Computed values

| crystal | space group | case | theory | result |
|---|---|---|---|---|
| Al$_{2}$Ru$_{4}$TaTi | P4/mmm | - | PET-OMat-S (machine-learned potential) | cell volume per atom 14.4 Å³/atom |
| SnCuAg$_{2}$ | Pmn2$_{1}$ | (100)-oriented surface, 6.9 Å thick film | DFT-r2SCAN | D(E) averaged from about 0.2 eV below to about 0.2 eV above E$_{F}$ 0.313 states/eV per atom |